DFT results

r2SCAN+rVV10 run on K2Sc2Bi2S [I4/mmm] finished: absorption of a small sphere in water (400 to 700 nm) = 14 μm²/μm³, absorption of a small sphere in water (700 to 1350 nm) = 4.2 μm²/μm³
GW (G0W0 from r2SCAN) run on Be1 Hg1 S2 [I-42d] finished: calculated band gap = 2.79 eV
r2SCAN + SOC run on monocalcium dialuminate [C2/c] finished: valence spin splitting = 0.00 meV, valence spin splitting coefficient α = 0.00 eV Å, conduction spin splitting = 0.00 meV, conduction spin splitting coefficient α = 0.00 eV Å
r2SCAN+rVV10 run on Rb2ThPuSe4 [P2/m] finished: electrons per atom (filled shells, Rb 4p) = 6.0, band centre from the Fermi level (filled shells, Rb 4p) = -12.72 eV, electrons per atom (filled shells, Th 6d) = 2.3, electrons per atom (filled shells, Th 5f) = 0.6, band centre from the Fermi level (filled shells, Th 5f) = -3.21 eV, electrons per atom (filled shells, Pu 6d) = 1.8
r²SCAN run on Br3 Ca6 N2 P1 [C2/m] finished: formation energy = -1.66 eV per atom
r²SCAN run on Sr2RuTaO6 [Fm-3m] finished: interband ε2 (0.5 eV) = 0.65, interband ε2 (0.75 eV) = 0.15, interband ε2 (1 eV) = 0.05, interband ε2 (1.25 eV) = 0.02, interband ε2 (1.5 eV) = 0.00, interband ε2 (2 eV) = 0.00
r2SCAN+U run on O12 Pu3 Rb2 Sc1 [C2/m] finished: energy above hull = 101 meV/atom, density = 5.91 g/cm³
GW (G0W0 from r2SCAN) run on O12 Sc4 Ti3 [P1] finished: calculated least direct gap = 4.91 eV, quasiparticle weight at valence top = 0.75, quasiparticle weight at conduction bottom = 0.74